DFT results

With r²SCAN+rVV10, we obtain for Hf(NMe2)4 adsorbed on fluorinated rutile GeO2(110), with 5.6 terminal F and 5.6 bridging F per nm² (coverage 0.93 per nm², intact) (remark: not checked against measurements; the gap nearly closes, so it's sensitive to the cell and method; a lower structure may have been missed; depends on the slab's thickness) an adsorption energy (negative if bound) of -1.66 eV.
Calculations on aniline adsorbed on β-Si3N4(0001) with 6.0 Si-H and 6.0 NH per nm² (intact molecule, surface coverage 0.67 nm^-2) with ωB97M-V//r²SCAN+rVV10 (remark: not checked against measurements) yield an adsorption energy (negative if bound) of -0.71 eV.
With r²SCAN+rVV10, we obtain for SiH(NMe2)3 adsorbed on Ge(100)-(2×1), with one OH and one H on each dimer, and every OH on the same side of the row (intact molecule, surface coverage 0.78 nm^-2) (remark: not checked against measurements; at best metastable, as a reacted form is lower in r2SCAN+rVV10) an adsorption energy (negative if bound) of -0.85 eV.
Calculations on N2_ad on the ruthenium (0001) facet already bearing Cp ligands at a surface density of 1.9 nm⁻² (slab area 1.59 × 10⁻¹⁴ cm² per cell) with optB88-vdW//rev-vdW-DF2 (remark: the same calculation in rev-vdW-DF2 missed its lab check on clean surfaces) yield an adsorption energy E_ads (negative = bound) of -0.85 eV.
Calculations on atomic Cl adsorbed on Si-terminated Mo3Si(110) precovered with 17.7 Si per nm² (slab area 1.35 × 10⁻¹⁴ cm² per cell) with optB88-vdW//rev-vdW-DF2 (remark: the same calculation in rev-vdW-DF2 missed its lab check on clean surfaces; the search may have missed a lower arrangement of the layer) yield an adsorption energy E_ads (negative = bound) of -3.52 eV and a ΔΔE_ads vs. clean surface (positive = weaker binding) of -0.20 eV.
Calculations on α-cristobalite SiO2(101) with 4.9 OCH3 per nm² and adsorbed NH2 (intact molecule, surface coverage 0.61 nm^-2) with HSE06-D3//r²SCAN+rVV10 (remark: not checked against measurements; at best metastable, as a reacted form is lower in r2SCAN+rVV10) yield an adsorption energy (negative if bound) of -0.27 eV.
Calculations on acetylacetone (enol) adsorbed on bare α-Al2O3(1-102) (intact molecule, surface coverage 0.82 nm^-2) with r²SCAN+rVV10 (remark: at best metastable, as a reacted form is lower in r2SCAN+rVV10) yield an adsorption energy (negative if bound) of -2.14 eV.
Calculations on pyridine adsorbed on Si(111), with one F on each top Si atom (intact molecule, surface coverage 0.87 nm^-2) with RPBE-D3//r²SCAN+rVV10 (remark: not checked against measurements; an idealized termination) yield an adsorption energy (negative if bound) of -0.13 eV.
Calculations on the Cl-precovered (8.1 atoms/nm²) Si termination of tetragonal MoSi2(112) with one I adatom added (slab area 1.24 × 10⁻¹⁴ cm² per cell) with optB88-vdW//rev-vdW-DF2 (remark: the same calculation in rev-vdW-DF2 missed its lab check on clean surfaces; the surface itself rearranges; the layer rearranges into a higher form than its reference, and a lower one may exist; the layer has a lower arrangement that the search missed; may include a further rebuilding of the surface) yield an adsorption energy E_ads (negative = bound) of -1.44 eV and a ΔΔE_ads vs. clean surface (positive = weaker binding) of 1.29 eV.
Calculations on N2 on fluorinated cubic bixbyite In2O3(111) with F_br at 3.4 nm⁻² (intact molecule, surface coverage 0.56 nm^-2) with HSE06-D3//r²SCAN+rVV10 (remark: not checked against measurements) yield an adsorption energy (negative if bound) of -0.26 eV.
With r²SCAN+rVV10//rev-vdW-DF2, we obtain for adsorbed CH3CHCH2 on RhAl(110) (mixed Al/Rh termination, Al(CH3) precoverage 5.9 nm⁻²) (slab area 1.01 × 10⁻¹⁴ cm² per cell) (remark: the same calculation in rev-vdW-DF2 missed its lab check on clean surfaces) an adsorption energy E_ads (negative = bound) of -0.22 eV.
Calculations on WOF3_ad on the Si termination of tetragonal WSi2(112) already bearing O adatoms at an areal density of 12.1 nm⁻² (slab area 1.24 × 10⁻¹⁴ cm² per cell) with RPBE//rev-vdW-DF2 (remark: the same calculation in rev-vdW-DF2 missed its lab check on clean surfaces; the surface itself rearranges; the layer rearranges into a higher form than its reference, and a lower one may exist; may include a further rebuilding of the surface) yield an adsorption energy E_ads (negative = bound) of -0.26 eV.
Calculations on SiMe2(NMe2)2 adsorbed on bare TiN(111), ending in Ti (intact molecule, surface coverage 1.08 nm^-2) with rev-vdW-DF2 (remark: the same calculation in r2SCAN+rVV10 missed its lab check; at best metastable, as a reacted form is lower in r2SCAN+rVV10) yield an adsorption energy (negative if bound) of -1.39 eV.
With ωB97M-V//r²SCAN+rVV10, we obtain for H2 adsorbed on aminated monoclinic HfO2(001), with 3.8 bridging NH2 and 3.8 bridging OH per nm² (intact molecule, surface coverage 0.95 nm^-2) (remark: not checked against measurements; the surface is metastable, as it has a lower form) an adsorption energy (negative if bound) of -0.15 eV.
With HSE06-D3//r²SCAN+rVV10, we obtain for SiHMe3 adsorbed on hydroxylated wurtzite ZnO(10-10), with 3.0 terminal OH, 3.0 bridging OH and 3.0 H2O per nm² (intact molecule, surface coverage 0.75 nm^-2) (remark: not checked against measurements) an adsorption energy (negative if bound) of -0.54 eV.
With RPBE//rev-vdW-DF2, we obtain for the CH3I–NiSi(010) adsorption system (nickel/silicon surface termination, Miller indices in the b < a < c setting) (remark: the same calculation in rev-vdW-DF2 missed its lab check) an adsorption energy E_ads (negative = bound) of -0.02 eV and a formation energy referenced to gas-phase CH4, HI and H2 of 0.71 eV.